Experiment gives WGe2 (MoSi2 type, I4/mmm) a density of 12.1 g/cm³ (X-ray density, Ge-rich limit of homogeneity range, X-ray powder diffraction). r2SCAN gives WGe2 (P6222) a density of 12.09 g/cm³, an energy above competing phases of 222 meV/atom, a cohesive energy of 5.02 eV/atom and a states at Fermi level of 0.21 per eV per atom.